DFT results

According to r2SCAN, Au3 Cs1 Te2 in P$\bar{3}$m1, #164 (remark: doubtful: it relaxed to a cell whose proportions differ from the given one's by over 8%) has a CBM effective mass of 0.31 m_e. At the HSE06 level, C2 Cd1 Ni1 O6 in R$\bar{3}$, #148 (+2% biaxial strain in the (0001) plane, other dimensions held) (remark: doubtful: two programs disagree under PBEsol) shows an energy difference ΔE with respect to the unstrained lattice of 8.125 meV atom⁻¹. At the TPSS level, Hf1 Mg1 O3 in R3c, #161 shows a formation energy per atom of -3.27 eV atom⁻¹. At the PBEsol level, SrMgAg5 in I-4m2 shows a stiffness matrix element C44 of 21.61 GPa, a ν$_H$ of 0.341, a longitudinal wave velocity of the polycrystalline aggregate of 3.693 km/s, a shear sound speed (polycrystalline) of 1.812 km/s and an elastic Debye temperature θ$_D$ of 223.3 K. According to PBEsol, ordered Ba$_{0.5}$Sr$_{0.5}$Al$_{1.5}$Ga$_{0.5}$O$_4$ in P3, #143 (remark: doubtful: the cell and its end members may not have kept one structure) has a formation energy referenced to the P$\bar{3}$1m phases of BaSrAl$_4$O$_8$ and BaSrGa$_4$O$_8$ of 1.038 meV atom⁻¹. According to HSE12, A15 Fe in Pm$\bar{3}$n, #223 has a DOS within ~0.2 eV of E$_F$ of 0.254 states/eV per atom, a spin polarisation in the vicinity of the Fermi level of -18.78 % and a largest single-site spin moment (m$_{max}$) of 3.234 Bohr magnetons. Experimentally, Fe (γ (fcc), Fm-3m) has an ordered moment of 0.7 μB (for Fe, approximate, metastable γ-Fe at low temperature). At the PBEsol level, Ba6SrMg2Ca3 in Imm2 shows a bulk modulus B of 13 GPa. At the r2SCAN level, ZrNi2Sn in P63/mmc (on the lattice of ZrNi2Al) shows an average distance from each atom to its closest neighbor of 2.519 Å and an average distance from the Sn site to its 6 nearest neighbors of 2.469 Å.